Compound, Symmetry, System, Method, Remark, Result
MgTa2O6, P42/mnm, +0.8% uniaxial strain parallel to [110], HSE, -, mean lateral strain ε_lat -0.102 %
VNiSi, Imma, -, HSE, without LO-TO splitting, top zone-centre optical mode 579 cm-1